Computed values

gaseous fluoromethane (CH3F), C atom (bonded to 3 H and F), molecule in vacuo
functional: r2SCAN ΔSCF on r2SCAN+rVV10 geometries
C 1s ionization potential (IP, relative to vacuum, aligned to one experimental line): 293.60 eV
XPS chemical shift of C 1s vs. C bonded to 4 H in CH4(g): 2.76 eV
C 1s XPS shift due to initial-state effects, relative to C with 4 bonded H neighbors in CH4 vapor: 2.55 eV
C 1s core-level shift minus its initial-state part, relative to C bonded to 4 H in gas-phase CH4: 0.21 eV

amorphous form of Ga2O3, Ga atom (neighbours O at 1.82, 1.84, 1.89 and 1.91 Å; nearest metal Ga at 2.82 Å; 5.13 Å from the defect) at an O vacancy holding one H (charge 0; as H on metal; the missing O was bonded to 3 Ga; nearest metals Ga at 1.9 Å, Ga at 2.0 Å, Ga at 2.4 Å, Ga at 3.4 Å and Ga at 3.6 Å)
functional: HSE06 on r2SCAN geometries
remark: a learned potential made the glass; it may ionize in a larger cell; this form is never the stable one in HSE06
atomic s spin population ρs in the PAW sphere: 0.006 electrons
atomic p spin population (PAW sphere): 0.001 electrons
atomic d spin population ρd within the PAW radius: 0.000 electrons

wurtzite ZnO, Si on the Zn site, q = +2, defect density 1×10²⁰ cm⁻³, without phonon-carrier scattering, orientational average
functional: r2SCAN + T-matrix and Boltzmann transport
remark: this method missed its lab check on dopants that give free carriers
phonon thermal conductivity at room temperature with the defect's mass mismatch but unchanged force constants: 44.5 W/(m·K)

oxidation of the Ge–H bond in the SiGe cluster model Ge(SiH3)2(OH)–H by H2O2 in aqueous solution, single-step oxidation in 1 M etchant, 3 extra water molecules treated explicitly
functional: ωB97M-V/SMD//B3LYP-D4
remark: this method missed its lab check; probably too high, as this functional overestimates saddles with a long O-O bond
electronic energy of the transition state relative to the separated reactants (Ge-O forms, H-O forms, Ge-H breaks, O-O breaks and 3 H transfers): 107.7 kJ/mol